Simulation summary

| formula | space group | functional | max. thickness-shear k² [%] |
|---|---|---|---|
| Sm4O4Se3 | Amm2 | r2SCAN | 41.6 |